Calculated properties

Calculations on Ag3 Mg4 (I4/mmm) with r²SCAN yield a ΔHf of -0.19 eV per atom. With r²SCAN, we obtain for Ga1 Pt1 Sc1 (Pnma) a magnetic moment per atom of 0.00 μB per atom. With r2SCAN+rVV10, we obtain for the ordered Mg0.5Cd0.5Se(1 0 0) surface (P-4m2) a γ_surf of 0.56 J/m2. With r2SCAN with the gap of HSE06, with independent particles, we obtain for O6 Sr3 V1 (Cmc21) an Im(ñ) of the film at 365 nm of 0.02 and an optical constant n of the film at a wavelength of 365 nm of 1.53. With HSE06, we obtain for MgS (F-43m) a computed band-gap energy of 4.53 eV. With the Bethe-Salpeter equation for an X-ray absorption spectrum (on r2SCAN's bands), we obtain for La2 O2 Te1 (I4/mmm) a σ_abs at the first O K-edge XAS peak (BSE) of 1.72 Mb. With r2SCAN+rVV10, we obtain for ScGeTe3 (P21/m) a mass density of 5.60 g/cm³, a formation energy with respect to competing phases of 72 meV/atom, an E_coh of 3.83 eV per atom and a total DOS at the Fermi energy of 0.37 per eV per atom. Calculations on Zn2SiO5 (Imm2) with HSE06 yield a computed band-gap energy of 4.40 eV. Calculations on tetragonal TlInTe2 with Boltzmann equation in r2SCAN yield an average relative linewidth ⟨Γ/ω⟩ at 300 K from the r2SCAN phonon Boltzmann equation of 13.79 %. Calculations on Ga1 Sb3 Sn1 Zn1 (Imm2) with r²SCAN yield a magnetic moment per atom of 0.00 μB per atom. With r2SCAN+U, we obtain for Cr2SnTeO8 (Cmmm) (remark: without scattering by spins) a lattice thermal conductivity along the a axis at 300 K from the Boltzmann transport equation with r2SCAN+U of 33.48 W/mK, a r2SCAN+U phonon thermal conductivity in the b direction at 300 K from the Boltzmann transport equation of 25.68 W/mK, a lattice thermal conductivity along the c axis at 300 K (BTE, r2SCAN+U) of 47.47 W/mK, a lattice thermal conductivity along the most conductive direction at 300 K (BTE, r2SCAN+U) of 47.47 W/mK and a directionally averaged isotopically pure lattice thermal conductivity κ_lat at 300 K from the Boltzmann transport equation with r²SCAN+U of 36.97 W/mK. Calculations on Sc2 Sn1 Te4 (C2/m) (temperature: 300) with Boltzmann equation in the hybrid HSE06 (remark: k-mesh untested) yield a HSE06-BTE ⟨κl⟩ at 300 K of 1.09 W/mK, a lowest principal lattice thermal conductivity (LTC) at 300 K from an HSE06 phonon BTE calculation of 0.85 W/mK and a highest-to-lowest directional ratio of lattice thermal conductivity κl at 300 K obtained by solving the BTE with HSE06 of 1.61. Calculations on Ca4Cu (C2/m) with r²SCAN yield a r2SCAN electron-phonon resistivity at 300 K in the lowest-resistivity direction of 19.15 uOhm cm. With r²SCAN, we obtain for the (100) surface of Fe3Zn10 (Fmm2) a WF of 4.51 eV. Calculations on Ca2 N8 Si5 (Cc) with r²SCAN yield a static dielectric constant of 10.8. Calculations on As1 Au1 S1 (Pca21) with HSE06 yield a computed band-gap energy of 0.85 eV. With r²SCAN, we obtain for Mg1 Mn1 Te2 (I-42d) a min ω_opt(Γ) of 54 1/cm. Calculations on B1 Sb3 Zr5 (P63/mcm) with r²SCAN yield a width of the spectral range with hyperbolic behavior of 0.00 eV, a chroma in the L*a*b* color space of 3, a CIE L* of 76.5, an a* (+ red, − green) of 0.00, a CIELAB yellow-blue coordinate b* of 3 and a lowest principal plasma energy of 2.24 eV. With r²SCAN, we obtain for wurtzite GaAs a lattice thermal conductivity along the most conductive direction at 300 K (BTE, r2SCAN) of 38.52 W/mK. With a photodiode's simulation (drift-diffusion, with HSE06's gap and AMSET on r2SCAN's bands), we obtain for Ba2 Ge2 O1 S6 Zn1 (P-421m) (wavelength: 400, thickness: 2000, diameter: 80, bias: 5, gap: HSE06, bands: semilocal) a photodiode quantum efficiency (QE) at 400 nm of 0.00 % and a bandwidth-efficiency product (BEP) of 0.00 GHz. With r²SCAN, we obtain for the (112) surface of Sr2Fe3O8 (P-1) an IP of 5.68 eV. Calculations on Ga8Se (I4/mmm) with GGA-PBEsol yield a magnetic moment per atom of 0.00 μB per atom. Calculations on the Cu1 Ge1 Nb1(1 0 1) surface (Pnma) with r²SCAN yield a WF of 4.83 eV. With r2SCAN+rVV10, we obtain for Ba1 Ge1 O6 Te1 (P-6c2) a bulk elastic modulus of 110 GPa. With r²SCAN, we obtain for C3 Cd1 Ti4 (P63/mmc) a ΔHf of -0.83 eV per atom. Calculations on β-GaS (P63/mmc) with r2SCAN+rVV10 yield a magnetic moment per atom of 0.00 μB per atom. Calculations on O5 V2 (Pmmn) with HSE06 yield a static dielectric constant of 12.8. In experiments on it, the static permittivity is 13.8. Calculations on the H1 Si3 Y5(11-22) surface (P63/mcm) with r²SCAN yield a WF of 3.28 eV. With r²SCAN, we obtain for Ca7In3N2 (Cmmm) a ΔHf of -0.79 eV per atom. Calculations on Au2 Ca1 O4 (I41/a) with r²SCAN yield a ΔHf of -1.24 eV per atom. Calculations on Ca1 La1 Sn2 (Amm2) with r²SCAN yield a mass density of 5.53 g/cm³, a formation energy with respect to competing phases of 32 meV/atom, an E_coh of 3.96 eV per atom and a total DOS at the Fermi energy of 0.65 per eV per atom. Calculations on As1 In3 S3 (Cm) with r2SCAN+rVV10 yield a lattice thermal conductivity along the most conductive direction at 300 K (BTE, r2SCAN) of 3.62 W/mK.